[TiO(C<sub>2</sub>H<sub>4</sub>O<sub>2</sub>)(H<sub>2</sub>O)<sub>4</sub>]2+ in water (octahedral, singlet, ligand bound by 1 carboxyl O, protonated at carboxyl O; ligand, in any protonation state: acetate) was studied in B3LYP-D4/C-PCM with 12 explicit outer waters, where its average distance from titanium to the coordinated carboxyl oxygen equals 2.536 Å, its Ti–oxo bond length (avg.) equals 1.640 Å, its average Ti–OH₂ bond length equals 2.045 Å, its hydrogen-bond number N<sub>HB</sub> (donor: solute, acceptor: outer waters) equals 8 and its count of accepted hydrogen bonds from outer-sphere water equals 3.